We ran HSE12s on the (001) surface of Fe3Pt4Ni2 (C2/m) (7.6 Å film) and found that its mean density of states in a window of roughly ±0.2 eV centred on E_F is 0.335 states/eV per atom, its spin polarization around the Fermi energy is -32.44 % and its largest atomic spin magnetic moment is 3.761 μB.
We ran HSE on a (001) film of RuInO4 (about 8 Å thick (on the ordered crystal's own axes), with S for the outermost O) and found that its mean density of states in a window of roughly ±0.2 eV centred on E_F is 0.161 states/eV per atom, its spin polarization around the Fermi energy is 0.52 % and its largest atomic spin magnetic moment is 0.560 μB.
We ran DFT-LDA on the (10-10) surface of In3Sb2 (P-3m1) (12.7 Å film) (remark: doubtful) and found that its mean density of states in a window of roughly ±0.2 eV centred on E_F is 0.378 states/eV per atom.
We ran MVS on ordered CoGa₀.₅Al₀.₅ (Fm3̄m) and found that its mean density of states in a window of roughly ±0.2 eV centred on E_F is 0.534 states/eV per atom and its Fermi-surface average of v_F is 3.075 10⁵ m/s.
When the InAu₂Mg₃ (101) surface (P4/mmm) (film thickness 12.5 Å) is calculated with GGA-PBEsol, the mean density of states in a window of roughly ±0.2 eV centred on E_F is 0.350 states/eV per atom.
We ran HISS on the SnY₅Se₄ (100) surface (I4/m) (film thickness 9.2 Å) (remark: doubtful) and found that its mean density of states in a window of roughly ±0.2 eV centred on E_F is 0.317 states/eV per atom.
When the (100) surface of MnNi2Zn (I4/mmm) (3.7 Å film) is calculated with HSE12s (remark: doubtful: the cells may be in different spin or electronic states, so their differences needn't come from the stated change), the mean density of states in a window of roughly ±0.2 eV centred on E_F is 0.291 states/eV per atom and the spin polarization around the Fermi energy is 18.99 %.
We ran GGA-PBEsol on the Ni₃Ir₂ (101̄1) surface (R3̄m) (film thickness 6.8 Å) and found that its mean density of states in a window of roughly ±0.2 eV centred on E_F is 1.786 states/eV per atom, its spin polarization around the Fermi energy is -23.90 % and its largest atomic spin magnetic moment is 0.609 μB.
When the Sn₂InPd₂Au (112̄0) surface (P3̄m1) (film thickness 6.8 Å) is calculated with r²SCAN, the mean density of states in a window of roughly ±0.2 eV centred on E_F is 0.368 states/eV per atom.
We ran HSE on the RhEuSi₃ (100) surface (I4mm) (film thickness 4.2 Å) and found that its mean density of states in a window of roughly ±0.2 eV centred on E_F is 0.356 states/eV per atom, its spin polarization around the Fermi energy is 10.68 % and its largest atomic spin magnetic moment is 6.914 μB.
We ran r²SCAN on the Ti₄HfC₂N₃ (001) surface (C2/m) (film thickness 19.3 Å) and found that its mean density of states in a window of roughly ±0.2 eV centred on E_F is 0.316 states/eV per atom.
When a two-dimensional (2D) nanosheet of NiSe (R3̄m) (3L) is calculated with r²SCAN, the mean density of states in a window of roughly ±0.2 eV centred on E_F is 0.744 states/eV per atom.